Simulation summary

Within r²SCAN+rVV10, NbVTe$_4$ (niobium vanadium telluride) [P2/m] is found to have a states at the Fermi level of 0.29 per eV per atom.

BaCuAuP [P4/nmm] was studied in r²SCAN, where its states at Fermi level with spin-orbit coupling equals 0.45 per eV per atom.